- amorphous In-Ga-Zn-O (In:Ga:Zn = 2:3:1), O atom (bonded to 2 In and 1 Ga; 3.34 Å from the defect) at interstitial H (charge -1; as H on metal; nearest metals Zn at 1.6 Å, Zn at 1.8 Å, In at 2.6 Å, Ga at 3.1 Å and Ga at 3.4 Å): HSE06 on r²SCAN geometries (remark: such values missed their lab check; a learned potential made the glass; usually not the lowest form at this charge; includes a lasting rearrangement of the glass) ¹⁷O C_Q 6.07 MHz
- amorphous In-Ga oxide (In:Ga = 1:5), O atom (bonded to 1 In and 2 Ga at 1.85 to 2.05 Å), defect-free, quenched sample 8: r²SCAN with semicore states (remark: such values missed their lab check; a learned potential made the glass) ¹⁷O C_Q 5.04 MHz
- amorphous In-Ga mixed oxide with a molar In-to-Ga ratio of 1:1, O atom (bonded to 3 Ga; 2.95 Å from the defect) at interstitial H (charge -1; as a hydroxyl; nearest metals In at 2.4 Å, Ga at 2.6 Å, In at 2.8 Å, Ga at 3.1 Å and Ga at 3.3 Å): LAK on r²SCAN geometries (remark: such values missed their lab check; a learned potential made the glass; metals trap two of the electrons, and in HSE06 such forms are almost never as stable as charge +1; the sign means little, as η is near 1) ¹⁷O C_Q 3.56 MHz
- amorphous Ga-Zn mixed oxide with a molar Ga-to-Zn ratio of 2:1, O atom (bonded to 2 Ga and 1 Zn at 1.84 to 1.98 Å), defect-free, quenched sample 7: r²SCAN with semicore states (remark: such values missed their lab check; a learned potential made the glass) ¹⁷O C_Q 4.25 MHz
- amorphous In-Ga-Zn-O (In:Ga:Zn = 3:2:1), O atom (bonded to 2 In and 1 Ga; 2.39 Å from the defect) at an O vacancy (charge 0; the missing O was bonded to 3 In; nearest metals In at 1.9 Å, In at 1.9 Å, In at 2.5 Å, In at 3.0 Å and Ga at 3.4 Å): LAK on r²SCAN geometries (remark: such values missed their lab check; a learned potential made the glass) ¹⁷O C_Q 5.35 MHz
- amorphous Ga-Zn mixed oxide with a molar Ga-to-Zn ratio of 1:2, O atom (bonded to 1 Ga and 3 Zn at 1.85 to 2.12 Å), defect-free, quenched sample 6: LAK on r²SCAN geometries (remark: such values missed their lab check; a learned potential made the glass) ¹⁷O C_Q 3.18 MHz
- amorphous In-Ga-Zn-O (In:Ga:Zn = 1:4:1), O atom (bonded to 1 In, 1 Ga and 2 Zn at 1.85 to 2.41 Å), defect-free, quenched sample 4: r²SCAN with semicore states (remark: such values missed their lab check; a learned potential made the glass) ¹⁷O C_Q 3.40 MHz
- amorphous In-Ga-Zn-O (In:Ga:Zn = 4:1:1), O atom (bonded to 1 In, 1 Ga and 1 Zn; 3.58 Å from the defect) at an O vacancy holding one H (charge +1; as H on metal; the missing O was bonded to 2 In, 1 Ga and 1 Zn; nearest metals Ga at 1.9 Å, In at 2.3 Å, Zn at 2.5 Å, In at 2.7 Å and In at 3.9 Å): HSE06 on r²SCAN geometries (remark: such values missed their lab check; a learned potential made the glass) ¹⁷O C_Q 5.04 MHz
- amorphous In-Ga-Zn-O (In:Ga:Zn = 3:1:1), O atom (bonded to 2 In and 1 Ga; 3.95 Å from the defect) at an O vacancy with one H 2.2 Å away (charge -1; as H on metal; the missing O was bonded to 4 In; the metals nearest to the vacant site are In at 1.8 Å, In at 2.0 Å, In at 2.4 Å, In at 2.6 Å and In at 3.7 Å): LAK on r²SCAN geometries (remark: such values missed their lab check; a learned potential made the glass; it may ionize in a larger cell; metals trap two of the electrons, and in HSE06 such forms are almost never as stable as charge +1) ¹⁷O C_Q 4.63 MHz
- amorphous Ga-Zn mixed oxide with a molar Ga-to-Zn ratio of 1:1, O atom (bonded to 1 Ga and 2 Zn; 1.85 Å from the defect) at interstitial H (charge +1; as a hydroxyl; nearest metals Ga at 2.4 Å, Ga at 2.4 Å, Zn at 2.5 Å, Zn at 2.6 Å and Zn at 2.9 Å): LAK on r²SCAN geometries (remark: such values missed their lab check; a learned potential made the glass; the sign means little, as η is near 1) ¹⁷O C_Q -4.19 MHz
- amorphous Ga-Zn mixed oxide with a molar Ga-to-Zn ratio of 1:5, O atom (bonded to 1 Ga and 3 Zn; 3.94 Å from the defect) at interstitial H (charge -1; as a hydroxyl; nearest metals Zn at 2.5 Å, Zn at 2.5 Å, Zn at 2.8 Å, Zn at 2.9 Å and Ga at 3.0 Å): HSE06 on r²SCAN geometries (remark: such values missed their lab check; a learned potential made the glass; metals trap two of the electrons, and in HSE06 such forms are almost never as stable as charge +1; includes a lasting rearrangement of the glass) ¹⁷O C_Q 2.50 MHz
- amorphous InGaZnO4 quenched at 3 K/ps, O atom (bonded to 2 In and 2 Zn; 2.86 Å from the defect) at an O vacancy with one H 2.1 Å away (charge -1; as H on metal; the missing O was bonded to 2 In, 1 Ga and 1 Zn; the metals nearest to the vacant site are In at 1.3 Å, In at 2.1 Å, Ga at 2.3 Å, Zn at 2.7 Å and Ga at 3.4 Å): LAK on r²SCAN geometries (remark: such values missed their lab check; a learned potential made the glass; metals trap two of the electrons, and in HSE06 such forms are almost never as stable as charge +1) ¹⁷O C_Q 2.86 MHz
- amorphous In-Ga oxide (In:Ga = 1:2), O atom (bonded to 1 In and 3 Ga at 1.88 to 2.39 Å), defect-free, quenched sample 3: r²SCAN with semicore states (remark: such values missed their lab check; a learned potential made the glass) ¹⁷O C_Q 2.62 MHz
- amorphous In-Ga mixed oxide with a molar In-to-Ga ratio of 2:1, O atom (bonded to 2 In and 1 Ga; 2.92 Å from the defect) at an O vacancy (charge 0; the missing O was bonded to 2 In and 1 Ga; nearest metals Ga at 1.7 Å, In at 1.9 Å, In at 2.4 Å, In at 3.0 Å and Ga at 3.1 Å): DFT (r2SCAN) (remark: such values missed their lab check; a learned potential made the glass) ¹⁷O C_Q 5.36 MHz, asymmetry η_Q of the quadrupole coupling tensor 0.47
- amorphous In-Ga-Zn-O (In:Ga:Zn = 1:1:2), O atom (bonded to 2 In, 1 Ga and 1 Zn; to 2 In and 1 Ga without the defect; 3.66 Å from the defect) at an O vacancy holding one H (charge -1; as H on metal; the missing O was bonded to 1 In and 3 Zn; nearest metals Zn at 1.7 Å, In at 1.8 Å, Zn at 2.2 Å, Zn at 2.5 Å and Zn at 3.5 Å): DFT (r2SCAN) (remark: such values missed their lab check; a learned potential made the glass; it may ionize in a larger cell; metals trap two of the electrons, and in HSE06 such forms are almost never as stable as charge +1) ¹⁷O C_Q 4.56 MHz, asymmetry η_Q of the quadrupole coupling tensor 0.73
- amorphous Ga-Zn mixed oxide with a molar Ga-to-Zn ratio of 5:1, O atom (bonded to 3 Ga at 1.86 to 1.92 Å) (the lower in coupling of 2 such), defect-free, quenched sample 3: r²SCAN with semicore states (remark: such values missed their lab check; a learned potential made the glass) ¹⁷O C_Q 4.16 MHz